First-principles data

Sc3S4 (scandium sulfide) (space group Cmmm)
functional: PET-MAD-S 1.6 (machine-learned potential)
lowest optical phonon at the zone centre (negative if imaginary): 134.7 cm⁻¹

SnS2, sheet, -1.2% biaxial strain in its plane
functional: DFT-PBEsol
lowest optical phonon at the zone centre (negative if imaginary): 194.1 cm⁻¹

Nb3TiC2N2 (space group P3m1)
functional: PET-OMat-S (machine-learned potential)
lowest optical phonon at the zone centre (negative if imaginary): 94.47 cm⁻¹

intermetallic ScCu2Al3 (space group P6/mmm)
functional: DFT-PBEsol
lowest optical phonon at the zone centre (negative if imaginary): 62.92 cm⁻¹

UReB3 (uranium rhenium boride) (space group P6_3/mmc), (0001)-plane biaxial strain: +3.6%, cell clamped out of plane
functional: DFT-PBEsol
lowest optical phonon at the zone centre (negative if imaginary): 117.6 cm⁻¹

intermetallic Au5Cu3 (space group P4/mmm)
functional: MACE-MPA-0 (machine-learned potential)
lowest optical phonon at the zone centre (negative if imaginary): 32.63 cm⁻¹

VFe2Al (space group Fm-3m), +1% biaxial strain in the (001) plane, other dimensions held
functional: DFT-PBEsol
lowest optical phonon at the zone centre (negative if imaginary): 223.1 cm⁻¹

Ag2LiSbTe4 (space group I-42m)
functional: MACE-MPA-0 (machine-learned potential)
lowest optical phonon at the zone centre (negative if imaginary): 30.97 cm⁻¹

galena (PbS), (110)-plane biaxial strain: -0.5%
functional: DFT-PBEsol
lowest optical phonon at the zone centre (negative if imaginary): 70.81 cm⁻¹

Co2NiSi2 (cobalt nickel silicide) (space group R3m)
functional: PET-OMat-S (machine-learned potential)
lowest optical phonon at the zone centre (negative if imaginary): 168.2 cm⁻¹

La5As4Bi (space group I4/mmm)
functional: DFT-PBEsol
lowest optical phonon at the zone centre (negative if imaginary): 35.73 cm⁻¹
reflectance at 589 nm: 34.98 %
refractive index at 589 nm: 3.134
extinction coefficient at 589 nm: 1.481
refractive index at 193 nm: 1.319
extinction coefficient at 193 nm: 2.272

SnWO5 (tin tungsten oxide) (space group C2)
functional: MACE-MPA-0 (machine-learned potential)
lowest optical phonon at the zone centre (negative if imaginary): 88.63 cm⁻¹

Ga3Al2N4Sb (space group Cm)
functional: PET-OMat-S (machine-learned potential)
lowest optical phonon at the zone centre (negative if imaginary): 89.39 cm⁻¹

intermetallic PdAu5Ni4 (space group Cmmm)
functional: PET-OMat-S (machine-learned potential)
lowest optical phonon at the zone centre (negative if imaginary): 58.43 cm⁻¹

InGaAlSb3 (space group Cm)
functional: DFT-HSE06
lowest optical phonon at the zone centre (negative if imaginary): 52.30 cm⁻¹

Cd5ZnSTe5 (space group P3m1)
functional: PET-OMat-S+D3(BJ) (machine-learned potential)
lowest optical phonon at the zone centre (negative if imaginary): 17.57 cm⁻¹

intermetallic MgSn2Bi2 (space group R-3m)
functional: PET-MAD-S 1.6 (machine-learned potential)
lowest optical phonon at the zone centre (negative if imaginary): 49.34 cm⁻¹

In3Au2Co2Sb3 (indium gold cobalt antimonide) (space group P3m1)
functional: DFT-HSE06
lowest optical phonon at the zone centre (negative if imaginary): 33.04 cm⁻¹

bromoform (CHBr3) (space group P6_3), 4.5 GPa
functional: rVV10
lowest optical phonon at the zone centre (negative if imaginary): 59.91 cm⁻¹

Al (space group Ia-3)
functional: DFT-PBEsol
lowest optical phonon at the zone centre (negative if imaginary): -133.5 cm⁻¹

Cd2PbS3 (cadmium lead sulfide) (space group I4/mmm)
functional: SevenNet-l3i5 (machine-learned potential)
lowest optical phonon at the zone centre (negative if imaginary): -50.33 cm⁻¹

Rb2Sc2P2S (space group I4/mmm)
functional: PET-MAD-S 1.6 (machine-learned potential)
lowest optical phonon at the zone centre (negative if imaginary): -30.04 cm⁻¹

PdAg2S (palladium silver sulfide) (space group Cmcm)
functional: MACE-MPA-0 (machine-learned potential)
lowest optical phonon at the zone centre (negative if imaginary): 30.68 cm⁻¹

intermetallic Gd2Cu2AlGa5 (space group Amm2)
functional: PET-OMat-S (machine-learned potential)
lowest optical phonon at the zone centre (negative if imaginary): 63.42 cm⁻¹